Simulation summary

formula & space group & case & observed & method & result \\
\hline
t-HfO$_{2}$ & - & - & HfO2 (phase not stated): smallest direct gap 5.9 eV & WC & calculated minimum direct band gap 4.667 eV \\
orthorhombic Cu$_{3}$PS$_{4}$ & Pmn2$_{1}$, no. 31 & - & - & HSE & calculated minimum direct band gap 2.401 eV \\
trigonal Bi$_{4}$Sb$_{2}$S$_{3}$ & P-3m1, no. 164 & - & - & sX-LDA & calculated minimum direct band gap 0.831 eV; hole conductivity effective mass (directional harmonic mean) 0.195 m_e \\
rhombohedral SrCO$_{3}$ & R3m, no. 160 & (11-20) plane strained biaxially by -0.75% & - & MS0 & calculated minimum direct band gap 5.408 eV \\
rhombohedral Zn$_{2}$Mg$_{2}$SSe$_{3}$ & R3m, no. 160 & - & - & GGA-PBEsol & calculated minimum direct band gap 1.536 eV \\
trigonal ZnS & P3m1, no. 156 & (0001) plane strained biaxially by +1.6% & unstrained ZnS (β, F-43m): band gap 3.54 eV (300 K) & HISS & calculated minimum direct band gap 3.801 eV \\
rhombohedral Zn$_{4}$HgSe$_{2}$Te$_{3}$ & R3m, no. 160 & - & - & r²SCAN & calculated minimum direct band gap 0.652 eV \\
Mg2SeTe & R-3m & - & - & HSE & calculated minimum direct band gap 2.089 eV; hole conductivity effective mass (directional harmonic mean) 0.321 m_e; polycrystalline shear modulus in the Voigt-Reuss-Hill approximation 38.09 GPa; Young's modulus E in the Hill approximation 93.73 GPa; C$_{11}$ 108.8 GPa; C$_{12}$ 32.88 GPa \\
monoclinic LaAcK$_{2}$Se$_{4}$ & P2/m, no. 10 & - & - & r²SCAN & calculated minimum direct band gap 2.768 eV \\
rhombohedral TaRb$_{3}$SeTe$_{3}$ & R3m, no. 160 & fixed K$_{3}$TaSeTe$_{3}$ cell & - & HSE & calculated minimum direct band gap 2.093 eV \\
tetragonal AlAs & P4$_{2}$/mnm, no. 136 & -1.2% [110] uniaxial strain & unstrained AlAs (F-43m): smallest direct gap 2.9 eV (300 K) & r²SCAN & calculated minimum direct band gap 1.844 eV \\
tetragonal HgPb$_{2}$ZnS$_{4}$ & P-42m, no. 111 & fixed ZnCd$_{2}$HgS$_{4}$ cell & - & PBEsol+U & calculated minimum direct band gap 0.866 eV \\